When Rb2PtI4 (P4/mmm) is calculated with HSE, the calculated bandgap is 2.3 eV.
We ran VASP (PBEsol) on OsAl (B$_{2}$) for Al richness = 0.8 and found that its surface energy (mean) is 1.91 J/m², its percentage of exposed {100} facets is 75.8 %, its work-function variation is 22 meV and its average surface stress is -1.53 N/m.
When AlAs (1.2 µm, 2e15 cm⁻³ doping) is calculated with GGA-PBEsol, the mixing energy relative to the binary end members is 0.0 meV atom⁻¹.
When Sr$_{3}$SiO$_{5}$ (P4/ncc) is calculated with r²SCAN, the ΔH$_{f}$ is -3.2 eV/atom.
When the (112) surface of LiTlF$_{4}$ (I4$_{1}$/a) is calculated with band alignment in G0W0 (on r²SCAN's bands), the ionization energy (G0W0) is 11.40 eV and the depth of the G0W0 conduction band minimum below the vacuum level at the most stable surface is 5.38 eV.
When Ba$_{2}$Y$_{4}$Rh$_{11}$ (P$\bar{3}$m1) is calculated with GGA-PBE, the ΔH$_{f}$ is -0.5 eV/atom.
We ran r²SCAN on Al2O3: α-Al2O3 with 1 O and 4 H added, in charge state +2, structure 4843d8 and found that its net change in energy since the start is -2.55 eV.
We ran r²SCAN on AuCu3-type ScGa$_{3}$ and found that its density is 6.24 g/cm³, its E$_{compound}$ − E$_{competing}$ phases is -44 meV atom⁻¹, its energy of cohesion is 3.64 eV/atom and its density of states at the Fermi energy is 0.46 per eV per atom.
When mixed H/I-terminated Si(111) (H:I = 2:1) is calculated with GGA-PBEsol (remark: counted from the hydrogen-terminated face), the induced surface stress is 0.0996 N/m.
When MoSe2: monolayer MoSe2 with 3 O and 1 H added, and 1 Se removed, structure adb2e0 is calculated with our DFT code (PBEsol), the net change in energy since the start is -0.05 eV.
We ran r²SCAN on AlMoReO8 (P3m1) and found that its ΔH$_{f}$ is -2.2 eV/atom.
When K$_{2}$TiTeO$_{6}$ (Fm$\bar{3}$m) is calculated with r²SCAN+rVV10, the density is 4.91 g/cm³, the E$_{compound}$ − E$_{competing}$ phases is -20 meV atom⁻¹ and the energy of cohesion is 4.81 eV/atom.